First-principles data

## LuAgO [P4/nmm]
HSE06 hybrid DFT results
elastic stiffness constant C33: 113.3 GPa
elastic stiffness constant C44: 12.30 GPa
VRH Poisson's ratio: 0.328
speed of sound (longitudinal, polycrystalline): 3.491 km s⁻¹
transverse elastic wave velocity in the polycrystal: 1.765 km s⁻¹
Debye temperature from elastic constants: 225.5 K